{"compound": "4H-carborundum", "system": "nickel substituting for silicon, 4H polytype, charge 0, spin 1, on the hexagonal site of Si, about Cs symmetry, nucleus: C with 3 Si at 1.87 to 1.91 Å and 1 Ni at 1.95 Å, 1.95 Å from the atom with the most spin, mean of 2 alike", "method": "HSE06 hybrid DFT", "¹³C hyperfine A-tensor eigenvalue closest to zero [MHz]": 6.02, "intermediate-magnitude principal value of the ¹³C hyperfine tensor [MHz]": -6.03, "A(¹³C) principal value (largest in magnitude) [MHz]": 10.9, "core spin-polarisation contribution to the ¹³C Fermi contact term [MHz]": 1.29}